{"formula": "Pd2BaO3 (110) surface", "sg": "I41/amd, tetragonal", "case": "a half layer of Pd termination above BaO3", "xc": "r²SCAN", "perpendicular relaxation of the outermost palladium atoms away from the slab's central plane [Å]": -1.10}
{"formula": "In4IrBa (100) surface", "sg": "Pmma, orthorhombic", "case": "a half layer of In termination above In and BaIrIn", "xc": "r²SCAN", "perpendicular relaxation of the outermost indium atoms away from the slab's central plane [Å]": -0.01}
{"formula": "L12 Rh3Hf (110) surface", "case": "a half layer of Rh termination above HfRh", "xc": "r²SCAN", "perpendicular relaxation of the outermost rhodium atoms away from the slab's central plane [Å]": -0.17}
{"formula": "Ir2LaSi (100) surface", "sg": "Cmcm, orthorhombic", "case": "Ir2LaSi termination above Ir2LaSi", "xc": "r²SCAN", "perpendicular relaxation of the outermost lanthanum atoms away from the slab's central plane [Å]": -0.07, "perpendicular relaxation of the outermost silicon atoms away from the slab's central plane [Å]": 0.10}
{"formula": "KZnSb", "sg": "P63/mmc", "case": "(11-24) surface, ending in KZnSb over KZnSb", "xc": "r2SCAN+rVV10", "perpendicular relaxation of the outermost zinc atoms away from the slab's central plane [Å]": -0.47, "perpendicular relaxation of the outermost antimony atoms away from the slab's central plane [Å]": 0.28, "perpendicular relaxation of the outermost potassium atoms away from the slab's central plane [Å]": 0.19}
{"formula": "Au5SrBa5 (001) surface", "sg": "C2/m, monoclinic", "case": "a half layer of Ba termination above BaAu", "xc": "r²SCAN", "perpendicular relaxation of the outermost barium atoms away from the slab's central plane [Å]": -0.18}
{"formula": "C3H9AsN6O4 (1-11) surface", "sg": "P-1, triclinic", "case": "H termination above O", "xc": "r2SCAN+rVV10", "perpendicular relaxation of the outermost hydrogen atoms away from the slab's central plane [Å]": 0.07}
{"formula": "Mg6Sc2Y (11-20) surface", "sg": "P6/mmm, hexagonal", "case": "Mg (out of 3 Mg) termination above 2 Mg (out of 3 Mg) and YSc2", "xc": "r²SCAN", "perpendicular relaxation of the outermost magnesium atoms away from the slab's central plane [Å]": -0.10}